Simulation summary

## aluminum nitride (AlN), Pd incorporated on the Al sublattice, in its lowest form at each charge
r²SCAN results
remark: not checked against measurements
defect relaxation volume in charge state -1 at EF = E_VBM: 8.5 Å3
V_rel (q = -1, EF = CBM): 1.7 Å3
biaxial strain coefficient of the formation energy ((001) plane, tensile strain positive) in charge state -1, Fermi energy at the valence-band maximum: -290 meV/%
strain derivative of the defect formation energy for uniaxial stress along [100] (tensile strain positive), charge state -1, EF at the VBM, minimum over defect orientations: -138 meV/%
maximum strain derivative of the defect formation energy over orientations, uniaxial tension along [100], charge state -1, Fermi level at the VBM: -86 meV/%

## bixbyite In2O3 [Ia-3], interstitial As, in the lowest form on its migration path
r²SCAN results
remark: a rival form or path lies close; not checked against measurements
defect relaxation volume in charge state +3 at EF = E_VBM: 19.5 Å3
V_rel (q = +3, EF = CBM): 35.7 Å3

## titanium (Ti) [No. 194], vacancy-trapped boron, B next to 12 Ti
r²SCAN results
remark: rough, from a coarse k-mesh
trace of the relaxation volume tensor: -12.9 Å3

## Zr [P63/mmc], interstitial N, most stable site, N next to 6 Zr
r²SCAN results
remark: rough, from a coarse k-mesh
trace of the relaxation volume tensor: 4.2 Å3